Calculated properties

NaIn(TeO3)2 [Pbca, orthorhombic] by r2SCAN+rVV10 → theoretical minimum vertical gap between the valence and conduction bands 3.49 eV
TaTe [P4/nmm] by r2SCAN+rVV10 → magnetization M 0.00 μB/atom
Rb2HgBr4 [P21, monoclinic] by r2SCAN+rVV10 → volume 36.7 Å^3/atom
PbS [Pnma, orthorhombic] by r2SCAN+rVV10 → theoretical minimum vertical gap between the valence and conduction bands 1.47 eV; vs lab value: PbS (rocksalt, Fm-3m): smallest direct gap 0.41 eV (300 K, direct)
BaLa2ZnS5 [I4/mcm, tetragonal] by DFT-HSE06 → theoretical energy gap 2.33 eV
LiCrVF6 [P-31c, trigonal] by r2SCAN+rVV10 → volume 10.4 Å^3/atom
CeEuPt2 [Fm-3m, cubic] by DFT-PBE → theoretical density 12.32 g/cm3, energy above the lowest-energy combination of other phases 70 meV atom⁻¹, E_coh 5.30 eV per atom, density of states at the Fermi level 2.73 per eV per atom
K2AgCoF6 [P21/c, monoclinic] by r2SCAN+rVV10 → theoretical density 4.22 g/cm3, energy above the lowest-energy combination of other phases -9 meV atom⁻¹, E_coh 3.96 eV per atom